Computed values

compound; method; formation energy [eV/atom]
orthorhombic PdSe2; r2SCAN+D3; -0.31